a free-standing (001) film of 6 cation layers cut from monoclinic (P21/c) ZrO2, 2×1 cell, bare, doped with 1 Ti for Zr per 54 Å² cell, dopants in the outermost cation layer; r²SCAN+rVV10 (remark: this method missed its lab check); ΔE_seg(Ti) referenced to the slab centre (favourable if < 0): -0.855 eV per Ti